DFT results

r2SCAN+rVV10 predicts that C16H14N4O3S (P-1) has a mean electron effective mass of 6.60 m_e.
r2SCAN+U+rVV10 shifted to the HSE06 gap predicts that rubidium vanadium chloride (Rb6VCl8) (Fm-3m) has a refractive index at long wavelengths of 1.55, an electronic permittivity of 2.40, a refractive index at 589 nm of 1.57, a Abbe number of 47, an onset of direct absorption at 1 per μm of 5.61 eV and a calculated onset above band gap of 2.07 eV.